DFT results

Q: What does r²SCAN+rVV10, harmonic give for cubic Cs2KLuCl6 (cesium potassium lutetium chloride) (No. 225)?
A: The lowest phonon among the waves that double the cell (negative if imaginary) by r2SCAN is -35 cm⁻¹, the highest phonon at Γ without the LO shift by r2SCAN is 302 cm⁻¹, the highest phonon by r2SCAN with dispersion forces is 311 cm⁻¹, the frequency of the most imaginary phonon by r2SCAN with dispersion forces (negative, or 0 if there is none) is -37 cm⁻¹, the frequency of the lowest optical phonon at the zone's centre by r2SCAN with dispersion forces (negative if imaginary) is -37 cm⁻¹ and the frequency of the octahedra's tilt by r2SCAN with dispersion forces (negative if imaginary) is -36.9 cm⁻¹.